First-principles data

| Formula | Symmetry | Case | Theory | Remark | E_surf [J/m^2] |
|---|---|---|---|---|---|
| TiCoSn | P63/mmc | (10-10) surface, 11.4 Å film | HSE06 | doubtful: it includes the strain energy of another functional's geometry | 2.0 |
| barium calcium tungstate (Ba2CaWO6) | C2/m | (010) face, 5.9 Å slab | PET-OMat-S (machine-learned potential) | - | 0.9 |
| CsIF | I4/mmm | (110) face, 12.3 Å slab | HSE12 | doubtful: it includes the strain energy of another functional's geometry | 0.1 |
| Nb8Fe | Fmmm | (010) surface, 9.7 Å film | HISS | doubtful: it includes the strain energy of another functional's geometry | 2.6 |
| KPrS2 | R-3m | (11-20) surface, 4.1 Å film | r2SCAN | - | 0.5 |
| ScGaO3 | P63/mmc | (10-10) face, 8.6 Å slab | PBEsol | - | 0.9 |
| Rb3NiO2 | P42/mnm | (100) surface, 9.3 Å film | HSE06 | doubtful: it includes the strain energy of another functional's geometry | 0.4 |
| TiNi5 | Cmmm | (010) face, 15.8 Å slab | SevenNet-l3i5 (machine-learned potential) | - | 1.8 |
| RuRh4Al5 | P4/mmm | (101) face, 8.7 Å slab | r²SCAN+SOC | doubtful: it includes the strain energy of another functional's geometry | 2.9 |
| Pt3S2Se2Te2 | Cm | (010) face, 3.8 Å slab | HSE06 | doubtful: it includes the strain energy of another functional's geometry | 0.3 |
| MnCr2TaO8 | Cmmm | (100) face, 9.5 Å slab | PET-OMat-S (machine-learned potential) | not the ground state | 0.7 |
| PdPb2 | I4/mcm | (100) face, 17.2 Å slab | HISS | doubtful: it includes the strain energy of another functional's geometry | 0.6 |